r2SCAN ΔSCF on r2SCAN+rVV10 geometries predicts that a C atom (in a molecule with no bond to the surface; bonded to 3 H and N; one of 6 alike) of intact adsorbed B(NMe2)3 on α-cristobalite SiO2(101) with 4.9 single silanols per nm² (coverage 0.61 per nm²) (remark: its lab check passed, but had no case like this) has a binding energy Eb of the carbon 1s level with respect to the vacuum level of the surface without adsorbates (calibrated to one measured line) of 291.26 eV.
DFT-HSE06 predicts that the point defect P_i in m-HfO2 (charge +3) has a shortest P–O interatomic distance of 1.58 Å, a P–O stretching force constant for the nearest O atom of 27.2 eV/Å², a d(P–O) for the 2nd–3rd nearest O atoms of 1.60 Å, a radial force constant kr between P and each of the 2nd to 3rd closest neighbouring O atoms of 21.7 eV/Å², a shortest P–Hf interatomic distance of 2.44 Å and a P–Hf stretching force constant for the nearest Hf atom of 18.1 eV/Å².